Calculated properties

1. Ir3Se8 (R-3, no. 148): r2SCAN meta-GGA resistivity at 300 K of a square wire 8 nm wide in r2SCAN 163.6 μΩ cm